DFT results

According to MS-B86bl, Nb3VAu2 (C2/m) (remark: doubtful: it includes the strain energy of another functional's geometry) has a formation energy of -0.15 eV/atom.
According to SCAN+rVV10, PbHg2Zn3Se6 (Pmm2) (remark: doubtful: it includes the strain energy of another functional's geometry) has a formation energy of -0.45 eV/atom.
According to GGA-PBEsol, Pb<sub>4</sub>Hg<sub>3</sub>S<sub>3</sub>Se<sub>4</sub> (R3m, rhombohedral) has a formation energy of -0.32 eV/atom.
According to GGA-PBEsol, YSbSe<sub>3</sub> (Cc, monoclinic) has a formation energy of -0.97 eV/atom.
At the TM level, HfAuAg (I4mm) shows a formation energy of -0.29 eV/atom.
According to SevenNet-l3i5 (machine-learned potential), CaMg2Ir (Cmcm) has a formation energy of -0.36 eV/atom.
According to r²SCAN, Ru2CoNi2Al3 (R3m) has a formation energy of -0.51 eV/atom.
At the N12 level, NiCoPt (P3m1, trigonal) shows a formation energy of 0.06 eV/atom.
At the GGA-PBEsol level, Mo<sub>4</sub>WTa<sub>5</sub> (P4/mmm, tetragonal) shows a formation energy of -0.17 eV/atom.
At the rSCAN level, MoRe<sub>3</sub>O<sub>12</sub> (Pmmm, orthorhombic) (remark: doubtful: it includes the strain energy of another functional's geometry) shows a formation energy of -1.80 eV/atom.
At the LDA level, Au<sub>5</sub>Zr<sub>3</sub> (P4/mmm, tetragonal) (remark: doubtful: it includes the strain energy of another functional's geometry) shows a formation energy of -0.64 eV/atom.
At the HSE level, Al<sub>3</sub>PtCu<sub>2</sub> (P4/mmm, tetragonal) shows a formation energy of -0.51 eV/atom.